With r²SCAN, we obtain for TaSbO$_4$ in P$\bar{1}$, no. 2 a computed band gap of 3.03 eV. Measurements on TaSbO4 (phase not stated) find a band gap of 3.7 eV (powder).
Calculations on NiRh$_2$Se$_4$ in C2/m, no. 12 with r²SCAN yield a bulk modulus B of 79 GPa.
Calculations on Ac2AlVO6 in C2/m with r²SCAN+U yield an Al–O nearest-neighbor distance of 1.91 Å, a V–O nearest-neighbor distance of 1.98 Å and an Ac–O nearest-neighbor distance of 2.67 Å.
With r²SCAN+rVV10, we obtain for Sb$_{17}$S$_{27}$ in P1, no. 1 a net magnetization of 0.02 μ_B/atom.
Calculations on Hf4Ni2SbAs in Pm with r²SCAN yield a CIELAB lightness L* of 71, a CIELAB a* of 3, a CIE 1976 b* coordinate of 1 and a C* of 4.
With r²SCAN, we obtain for La$_8$CoZn$_2$ in C2/m, no. 12 a maximum spin moment within an atomic sphere of 1.51 Bohr magnetons.
With HSE06, we obtain for MnZrNbO$_6$ in P4$_2$nm, no. 102 a magnitude of the largest Mn magnetic moment within atomic spheres of 3.38 Bohr magnetons.
With r²SCAN, we obtain for Zr$_2$Ru$_5$B$_4$ in Pbam, no. 55 a mean Bader basin volume V$_{Bader}$ of Zr of 12.0 Å3, a mean Bader basin volume V$_{Bader}$ of Ru of 15.0 Å3 and a mean Bader basin volume V$_{Bader}$ of B of 8.0 Å3.